DFT results

zero-bias junction of FE Hf$_{0.5}$Zr$_{0.5}$O$_{2}$(001) (Pca2_1) with Ti-terminated TiN(111) on both sides, 8 cation planes thick, ordered alloy, rock-salt TiN strained to fit the film, single domain, polarization counted from cubic fluorite, with Si in place of all the outermost cations at its top interface, polarized toward the top interface by LDA on r2SCAN+rVV10 geometries (remark: the same calculation in HSE06 missed its lab check; an interface reacted) -> Schottky barrier for electrons Φ$_{Bn}$ (P away from the contact) 0.67 eV, electron SBH at the interface on the head side of the polarization vector 0.30 eV, hole Schottky barrier height with polarization pointing away from the interface 3.29 eV, hole Schottky barrier height with polarization pointing toward the interface 3.67 eV